First-principles data

## Mg6TeSeO12 (R-3)
PBE results
remark: doubtful: it includes the strain energy of another functional's geometry
energy of mixing from Mg3TeO6 and Mg3SeO6 in the R-3 structure: 10.62 meV/atom